{"compound": "C3 Mg4 Se1 Y2", "space_group": "R-3m, #166", "method": "r²SCAN", "total magnetic moment per atom [μB/atom]": 0.00}
{"compound": "Nb3Cr", "space_group": "Pm-3n", "method": "r²SCAN", "total magnetic moment per atom [μB/atom]": 0.47}
{"compound": "B2 H8 Hg3 Te2", "space_group": "C2, #5", "method": "r2SCANh", "total magnetic moment per atom [μB/atom]": 0.00}
{"compound": "Cs3PdO2", "space_group": "P42/mnm", "method": "r²SCAN", "remark": "the magnetic order is undecided", "total magnetic moment per atom [μB/atom]": 0.17}
{"compound": "scandium aluminum nitride (Sc2AlN3)", "space_group": "Pmn21, #31", "method": "r²SCAN", "total magnetic moment per atom [μB/atom]": 0.00}
{"compound": "Au2 Bi1 Si3", "space_group": "P21/m, #11", "method": "r²SCAN", "total magnetic moment per atom [μB/atom]": 0.00}
{"compound": "tungsten sulfide (WS4)", "space_group": "P4/mcc, #124", "method": "r2SCAN+rVV10", "total magnetic moment per atom [μB/atom]": 0.00}
{"compound": "Rh(CO2)(CO3)", "space_group": "P3", "method": "HSE06+D3", "total magnetic moment per atom [μB/atom]": 0.00}